First-principles data

H loss from cyclo[CCH2CHCHCH]* to the surface, giving cyclo[CCHCHCHCH]* + H*, on Hf/N-terminated HfN(100)
functional: rev-vdW-DF2
remark: not checked against measurements
ΔE_r (each adsorbed species calculated separately): -0.94 eV

Ge(111), with one H on each top Ge atom, etch step (*Ge)GeH2F → *GeH + GeHF(g) (GeHF leaving), 1.25 nm² cell
functional: RPBE//r2SCAN+rVV10
remark: r2SCAN+rVV10 missed its lab check on desorption
energy of reaction to form the isolated products: 1.11 eV

surface dissociation step CCHCHCHCHC* + * → CCHCHCCHC* + H* on Al/Ru-terminated RuAl(110)
functional: rev-vdW-DF2
remark: not checked against measurements
ΔE_r (each adsorbed species calculated separately): 0.08 eV

amorphous Si2N2O with 1.7 NH2, 3.4 OH and 3.4 NH per nm², etch step (*NH)(*O)Si(OH)2 + H2O(g) + H2O(g) → (*NH)Si(OH)3 + *OH + H2O(g) (H2O breaking the Si-O back bond, with a second H2O as the proton's relay; once the site has reacted with 1 H2O), at the Si that starts bonded to O at 1.62, O at 1.63, O at 1.66 and N at 1.71 Å, whose 1.66 Å bond breaks, 1.18 nm² cell
functional: RPBE//r2SCAN+rVV10
remark: not checked against measurements; its edge-sharing tetrahedra may be unusually reactive; one patch of a glass that a learned potential made; one site of one small amorphous model; the surface is metastable, as it has a lower form
energy of the separated products relative to the separated reactants: 0.55 eV
energy of the adsorbed products relative to the separated reactants: 0.37 eV